First-principles data

We ran PET-MAD-S 1.6 (machine-learned potential) on selenium-site chlorine (Cl<sub>Se</sub>) (next to 3 W) in TaWS<sub>2</sub>Se<sub>2</sub> (R3m) (1 in 8) (remark: doubtful: it includes the strain energy of another functional's geometry) and found that its ΔE<sub>sub</sub> is 0.5 eV. When a (101) slab of Zr<sub>2</sub>NbSi<sub>2</sub> (P4/mbm) (11.4 Å film) is calculated with HSE06, the electronic DOS in a window of about ±0.2 eV centered on the Fermi energy is 0.441 states/eV per atom. We ran r2SCAN on a (001) slab of LaRhAl<sub>2</sub> (Cmcm) (10.9 Å film) and found that its average nearest-neighbor distance is 2.579 Å, its vertical distance between the film's topmost and bottommost nuclei is 9.730 Å and its closest atom–atom distance is 2.482 Å. We ran PBEsol on a neutral vacancy on the oxygen sublattice (V<sub>O</sub>) (site 3 of 3) in Gd<sub>2</sub>Ge<sub>2</sub>O<sub>7</sub> (gadolinium pyrogermanate) (C2/m) (33-atom cell) and found that its calculated widest gap in the density of states around E<sub>F</sub> is 2.382 eV and its calculated energy separation between the highest filled and lowest empty states is 2.382 eV.